DFT results

When the reaction Mo(NH3)P(PF3)2* → MoP(PF3)2* + NH3* on Mo/N-terminated β-Mo2N(001) is calculated with r²SCAN+rVV10//rev-vdW-DF2 (remark: the same calculation in rev-vdW-DF2 missed its lab check), the activation barrier from the adsorbed reactant is 1.11 eV. We ran DFT-PBEsol on the band of the bend of SiH bonded to three Si (2 modes per cell) at the reacting site after the step SnH4(g) → SnH3* + H* (at neighbouring atoms of two dimers in one row (bare Si and bare Ge)) on clean Si(001)-(2×1) surface (cell area 2.4 nm²) (remark: not checked against measurements; the product may have lower forms; rough, from few k-points) and found that its infrared intensity (per cell, summed over both in-plane directions) is 790 km/mol.